First-principles data

Compound	System	Functional	Remark	W 4f7/2 binding energy (referenced to the vacuum level of the adsorbate-free surface, calibrated to one measured line) [eV]
AlN (10-10) face with all top aluminum sites singly occupied by NH2 and all top nitrogen sites singly occupied by hydrogen	W atom (in F5W; bonded to 5 F, and to 2 N of the surface) of reacted WF6 (split into F5H2NW (with NH2 from the slab, on N) and F (on Al)), coverage 1.08 × 10¹⁴ cm⁻²	r2SCAN ΔSCF on r2SCAN+rVV10 geometries	its lab check passed, but had no case like this; its calibration, in a metal, may not carry over; other products may be lower; less sure, as electrons probably drifted into a level that the hole pulls down; functionals disagree widely; less sure for a transition metal in a compound	41.02